monoclinic La3SbN2 (P2_1/m, #11) / r2SCAN meta-GGA / net magnetic moment μ: 0.00 μ_B/atom
monoclinic Hg4In5Te (C2/m, #12) / r2SCAN meta-GGA / net magnetic moment μ: 0.00 μ_B/atom
monoclinic KMg2Al3Si2O10F2 (C2, #5) / r2SCAN meta-GGA / formation enthalpy: -3.23 eV/atom
tetragonal yttrium pyrogermanate, temperature: 300 / Boltzmann equation in r²SCAN / mean phonon Γ/ω (r2SCAN, 300 K): 1.9 % / relative coherence contribution to the lattice thermal conductivity at room temperature (BTE, r2SCAN): 14.45 %
trigonal Hf2ZrC3 (P-3m1, #164) / Ziman's formula (on r²SCAN's electron-phonon coupling, with PBEsol's spin-orbit correction) / temperature coefficient of the phonon-limited resistivity at room temperature (r2SCAN, with any spin-orbit correction): 0.509 % per K
triclinic Cu7V6O19 (P-1, #2) / Boltzmann equation in r²SCAN+U (remark: without scattering by spins) / lattice thermal conductivity anisotropy κ_max/κ_min at room temperature (r2SCAN+U): 1.42 / lowest directional κ_L at room temperature (r²SCAN+U): 1.78 W/(m·K) / κ_l,avg (300 K, phonon BTE, r2SCAN+U): 2.08 W/(m·K)
monoclinic BaCuSiTe3 (Pc, #7) / r²SCANh / calculated smallest valence-to-conduction band separation at the same k-point: 2.47 eV / density ρ: 5.28 g cm⁻³ / decomposition energy ΔE_d (compound minus competing phases): -5 meV atom⁻¹; vs measured: BaCuSiTe3 (monoclinic): density = 5.444 g/cm³ (from X-ray cell)
YCoSn (Pnma) / r2SCAN meta-GGA / formation enthalpy: -0.50 eV/atom
orthorhombic VRh (Cmmm, #65) / r2SCAN meta-GGA / net magnetic moment μ: 0.00 μ_B/atom
Pt3Se4 (C2/m) / r²SCAN+D4 / volume: 20.7 Å3/atom
tetragonal zinc diselenide (P-42_1m, #113), temperature: 300 / Boltzmann equation in r²SCAN+rVV10 (remark: relaxed again to a c axis 7% shorter than its try's) / r2SCAN direction-averaged lattice thermal conductivity κ_L at room temperature: 3.74 W/(m·K) / smallest principal value of the lattice thermal conductivity tensor at room temperature from the Boltzmann transport equation with r²SCAN: 1.53 W/(m·K) / max-to-min anisotropy ratio of the phonon thermal conductivity at room temperature from r²SCAN BTE calculations: 3.17 / average relative linewidth ⟨Γ/ω⟩ at room temperature from the r2SCAN phonon Boltzmann equation: 1.11 % / relative coherence contribution to the lattice thermal conductivity at room temperature (BTE, r2SCAN): 1.59 %
monoclinic magnesium dimolybdate (P2/c, #13) / r²SCAN+U / net magnetic moment μ: 0.00 μ_B/atom
Ba3Mo2O8 (C2) / r²SCAN+U / net magnetic moment μ: 0.00 μ_B/atom
orthorhombic LuFe2Al10 (Cmcm, #63) / r²SCAN, for the best-conducting or the mean polarisation (remark: above a zero of ε1 at 0.30 eV that is too damped to count) / lowest plasmon energy for the electric field along the most conductive direction or averaged over directions: 17.12 eV
CaCd2O3 (Cmcm) / HSE06 hybrid DFT / calculated smallest valence-to-conduction band separation at the same k-point: 2.75 eV
UNi8 (I4/mmm), (101) surface, no spin / r2SCAN meta-GGA / work function Φ: 4.45 eV